First-principles data

According to r2SCAN+U, cubic FrMn₂F₆ (space group No. 227) has a magnetic moment of 1.00 μB/atom.